Calculated properties

## pristine β-Si₃N₄(0001), surface Si atom (bonded to 3 N, and to O of the adsorbate; 0.3 Å below the adsorbate-free surface's top heavy atom; Si-N 1.61 to 1.78 Å, Si-adsorbate O 1.83 Å) beside intact adsorbed hexafluoroacetylacetone (enol), surface coverage 0.67 nm⁻²
r2SCAN on r2SCAN+rVV10 geometries results
remark: the surface is metastable, as it has a lower form; at best metastable, as a reacted form is lower
ground-state Bader charge of Si: 3.06 e
final-state Bader charge of Si, including the core-hole charge: 2.98 e